{"formula": "Y2CH2", "sg": "P-3m1", "case": "(11-20) surface, 7.3 Å film", "xc": "DFT (PBEsol)", "E_surf [J/m²]": 1.6}
{"formula": "(010) monoclinic Al₃CuTi₂ surface", "sg": "Cm", "case": "7.7 Å film", "xc": "SevenNet-0 (machine-learned potential)", "E_surf [J/m²]": 1.6}
{"formula": "(112̄0) hexagonal AsNi₂P surface", "sg": "P6̄m2", "case": "7.0 Å film", "xc": "DFT-LDA", "E_surf [J/m²]": 1.4}
{"formula": "K3Sb", "sg": "P63/mmc", "case": "(0001) surface, 21.4 Å film", "xc": "DFT (PBEsol)", "E_surf [J/m²]": 0.2}
{"formula": "(010) monoclinic Si₂TiZr surface", "sg": "P2₁/m", "case": "7.3 Å film", "xc": "PET-MAD-S 1.6 (machine-learned potential)", "E_surf [J/m²]": 2.0}
{"formula": "(001) orthorhombic hafnia surface", "sg": "Pbca", "case": "10.1 Å film", "xc": "DFT (PBE)", "remark": "doubtful: it includes the strain energy of another functional's geometry", "E_surf [J/m²]": 1.6}
{"formula": "(101̄0) hexagonal tantalum mononitride surface", "sg": "P6̄2m", "case": "16.5 Å film", "xc": "AM05", "remark": "doubtful: it includes the strain energy of another functional's geometry", "E_surf [J/m²]": 3.1}
{"formula": "Ga2InP2As", "sg": "Imm2", "case": "(010) surface, 18.0 Å film", "xc": "DFT (PBE)", "remark": "doubtful: it includes the strain energy of another functional's geometry", "E_surf [J/m²]": 0.7}
{"formula": "(010) monoclinic Cu₂NiPt surface", "sg": "C2/m", "case": "5.3 Å film", "xc": "PET-OMat-S (machine-learned potential)", "E_surf [J/m²]": 2.0}
{"formula": "(112̄0) rhombohedral Cd₂SeTe surface", "sg": "R3m", "case": "8.9 Å film", "xc": "DFT (PBEsol)", "E_surf [J/m²]": 0.3}
{"formula": "(112̄0) trigonal platinum ditelluride surface", "sg": "P3̄m1", "case": "6.1 Å film", "xc": "DFT (PBEsol)", "E_surf [J/m²]": 0.8}
{"formula": "(010) orthorhombic GaIn₂Sb₃ surface", "sg": "Imm2", "case": "13.8 Å film", "xc": "MACE-MPA-0 (machine-learned potential)", "E_surf [J/m²]": 0.4}
{"formula": "CrB-type CaSi", "sg": "Cmcm", "case": "(001) surface, 5.8 Å film", "xc": "DFT (PBEsol)", "E_surf [J/m²]": 1.0}
{"formula": "(101̄0) rhombohedral C₂NbTi surface", "sg": "R3̄m", "case": "3.6 Å film", "xc": "DFT (PBEsol)", "E_surf [J/m²]": 3.1}
{"formula": "(111) bcc tungsten surface", "case": "7.3 Å film", "xc": "DFT (PBEsol)", "E_surf [J/m²]": 4.1, "measured": "W (Im-3m): mean surface energy 2.9 J/m² (crystal-vapour)"}
{"formula": "(010) orthorhombic GeMoSi₃W surface", "sg": "Amm2", "case": "4.6 Å film", "xc": "DFT (PBE)", "E_surf [J/m²]": 2.0}
{"formula": "(112̄0) trigonal AsGaInSb surface", "sg": "P3m1", "case": "6.4 Å film", "xc": "DFT (PBEsol)", "E_surf [J/m²]": 0.4}
{"formula": "(100) ThCr2Si2-type BaP₂Zn₂ surface", "case": "7.9 Å film", "xc": "r²SCAN+SOC", "remark": "doubtful: it includes the strain energy of another functional's geometry", "E_surf [J/m²]": 0.8}
{"formula": "(112̄0) rhombohedral Li₂NbO₆Ta surface", "sg": "R3̄", "case": "10.4 Å film", "xc": "MACE-MPA-0+D3(BJ) (machine-learned potential)", "E_surf [J/m²]": 1.2}
{"formula": "(010) orthorhombic nickel monosilicide surface", "sg": "Pmmn", "case": "8.2 Å film", "xc": "PET-OMAD-S (machine-learned potential)", "E_surf [J/m²]": 1.9}
{"formula": "TaNbTe8", "sg": "P422", "case": "(100) surface, 6.5 Å film", "xc": "RPBE", "remark": "doubtful: it includes the strain energy of another functional's geometry", "E_surf [J/m²]": -0.1}
{"formula": "AgCu3O2", "sg": "Cmce", "case": "(110) surface, 8.7 Å film", "xc": "DFT-LDA", "E_surf [J/m²]": 1.1}
{"formula": "(010) monoclinic Ag₃Zn surface", "sg": "C2/m", "case": "8.5 Å film", "xc": "PET-OMat-S (machine-learned potential)", "E_surf [J/m²]": 0.9}
{"formula": "Ir2Pd3", "sg": "Immm", "case": "(001) surface, 13.6 Å film", "xc": "DFT (PBE)", "remark": "doubtful: it includes the strain energy of another functional's geometry", "E_surf [J/m²]": 1.8}
{"formula": "(001) rocksalt magnesium sulphide surface", "case": "7.8 Å film", "xc": "PW91", "remark": "doubtful: it includes the strain energy of another functional's geometry", "E_surf [J/m²]": 0.4}
{"formula": "(110) zincblende aluminum nitride surface", "case": "6.2 Å film", "xc": "r2SCAN meta-GGA", "E_surf [J/m²]": 2.5}
{"formula": "AgCu2Al3", "sg": "P2/m", "case": "(110) surface, 7.1 Å film", "xc": "DFT-LDA", "remark": "doubtful: it includes the strain energy of another functional's geometry", "E_surf [J/m²]": 0.9}
{"formula": "(112̄0) trigonal zinc silicon nitride surface", "sg": "P3m1", "case": "6.2 Å film", "xc": "DFT (PBE)", "E_surf [J/m²]": 1.0}
{"formula": "(110) zincblende boron nitride surface", "case": "3.8 Å film", "xc": "DFT (PBE)", "remark": "doubtful: it includes the strain energy of another functional's geometry", "E_surf [J/m²]": 3.1}
{"formula": "CoNiSi4", "sg": "R-3m", "case": "(11-20) surface, 5.7 Å film", "xc": "revPBE", "remark": "doubtful: it includes the strain energy of another functional's geometry", "E_surf [J/m²]": 1.5}
{"formula": "(112̄0) trigonal MoN₂W surface", "sg": "P3m1", "case": "8.7 Å film", "xc": "DFT (PBE)", "remark": "doubtful: it includes the strain energy of another functional's geometry", "E_surf [J/m²]": 1.2}
{"formula": "α-quartz GeO2", "sg": "P3221", "case": "(0001) surface, 5.8 Å film", "xc": "SevenNet-0 (machine-learned potential)", "E_surf [J/m²]": 1.5}